Rb3TaTe4 (space group I-43m) was studied in PBEsol, where its hole mass (harmonic mean over directions) equals 0.775 m_e, its elastic constant C11 equals 27.11 GPa, its elastic constant C12 equals 4.66 GPa and its elastic constant C44 equals -3.03 GPa.
Within PBEsol, Si7Ge2Sn5 (space group R3m) (biaxially strained by -2.4% in the (10-10) plane, cell otherwise fixed) is found to have an energy relative to the unstrained cell of 15.59 meV/atom and a mean in-plane stress, positive in tension of -4.221 GPa.